Calculated properties

PBE0@PBE gives the neutral S vacancy in tungstenite (tungsten disulfide) (No. 194) (24-atom cell) (remark: doubtful: the step to a band edge, which was taken from another method's bands, may not hold here) a calculated widest DOS gap near the Fermi level E_F of 1.635 eV and a calculated energy gap between occupied and unoccupied states of 1.635 eV. Measurements on undoped WS2 (P63/mmc) find a band gap of 1.35 eV (indirect).

LDA predicts that cesium dichloroiodide (CsICl2) (No. 166) has a calculated widest DOS gap near the Fermi level E_F of 1.945 eV and a calculated energy gap between occupied and unoccupied states of 1.945 eV.

HSE06@PBE gives Mo2SSe3 (No. 156) a calculated widest DOS gap near the Fermi level E_F of 1.155 eV and a calculated energy gap between occupied and unoccupied states of 1.155 eV.

HSE06@PBE gives the neutral Cl vacancy (site 2 of 3) in Li6Cl5Br (No. 10) (24-atom cell) a calculated widest DOS gap near the Fermi level E_F of 3.249 eV, a calculated energy gap between occupied and unoccupied states of 0.818 eV, a total magnetization of the cell of 1 μB and a max. atomic spin moment m_s of 0.016 μB.